Task: estimate the r2SCAN result for tetragonal SnAl$_3$Zn$_4$Ba$_2$ (space group P-4m2).
Answer: elastic modulus c$_{11}$ 90.8 GPa, elastic modulus c$_{12}$ 21.7 GPa, elastic modulus c$_{13}$ 38.5 GPa, elastic modulus c$_{33}$ 85.9 GPa, elastic modulus c$_{44}$ 35.4 GPa and elastic modulus c$_{66}$ 30.4 GPa

Q: What does HSE06 give for orthorhombic Ba$_2$Si$_2$O$_5$(OH)$_2$·H$_2$O (space group Fdd2)?
A: The computed band gap E$_g$ is 6.6 eV.